Computed values

Task: estimate the HSE06 result for F on O's site in amorphous In-Ga-Zn oxide (In:Ga:Zn = 1:1:2) (at an O site originally bonded to Zn at 1.94 Å, Zn at 2.00 Å, In at 2.12 Å, Ga at 2.14 Å, Fermi level at the conduction band minimum, against ½F2 and ½O2) (remark: a learned potential made the glass; not checked against measurements; one site in one model).
Answer: charged-state formation energy (q = -1) 0.61 eV

Q: What does HISS give for oxygen interstitial defect in a-Ga-Zn-O, Ga/Zn = 1/5 (mean over sites, Fermi level at the conduction band minimum, against ½O2) (remark: a learned potential made the glass; not checked against measurements, and a related check on crystals missed)?
A: The charged-state formation energy (q = 0) is 0.70 eV and the charged-state formation energy (q = -2) is -2.36 eV.

Task: estimate the rev-vdW-DF2 result for CH3NC adsorbed on Si-terminated Mo5Si3(110) (remark: this method missed its lab check).
Answer: formation energy relative to CH4(g), NH3(g) and H2(g) 2.41 eV

Task: estimate the HISS result for a single N-for-O substitution in an amorphous oxide with cation composition In:Ga:Zn = 1:3:2 (O site coordinated by one Ga (1.79 Å), two Zn (1.94, 2.10 Å) and one In (2.41 Å) in the pristine host, Fermi level at CBM, relative to ½N2 and ½O2) (remark: a learned potential made the glass; not checked against measurements, and a related check on crystals missed; one site in one model; includes a lasting rearrangement of the glass).
Answer: charged-state formation energy (q = +1) 6.38 eV